First-principles data

[r2SCAN+rVV10] Y2ScAlO6 [Cmc21]: shear modulus = 72 GPa, Young's modulus E = 187 GPa
[r2SCAN+rVV10] CuHg2Be2GaTe6 [C2]: shear modulus = 25 GPa, Young's modulus E = 66 GPa
[r²SCAN] OsAl [Pm-3m]: shear modulus = 134 GPa, Young's modulus E = 343 GPa
[r²SCAN] CuVMo3S8 [R3m]: shear modulus = 38 GPa, Young's modulus E = 100 GPa
[r²SCAN] Ta [Pm-3n]: shear modulus = 70 GPa, Young's modulus E = 189 GPa [experimental value: Ta (body-centered cubic, Im-3m): Young's modulus = 186 GPa (298 K); Ta (cubic, Im-3m): shear modulus = 68.61 GPa (298 K)]
[r²SCAN] Hf2Pd4Pt9 [I4/m]: shear modulus = 76 GPa, Young's modulus E = 206 GPa
[r²SCAN] LiPrCo26Ni14Al4B12 [R3m]: shear modulus = 99 GPa, Young's modulus E = 256 GPa
[r²SCAN] CoIr2Te3I3 [P4_2/mmc]: shear modulus = 23 GPa, Young's modulus E = 58 GPa